First-principles data

According to r²SCAN+rVV10, KMnO4 (space group Pnma) (spin-unpolarized) has a density of 2.92 g/cc and a cohesive energy of 4.20 eV/atom. In experiments on KMnO4 (Pnma), the density is 2.7 g/cm³ (given as specific gravity) and the cohesive energy is 2203.8 kJ/mol (298 K).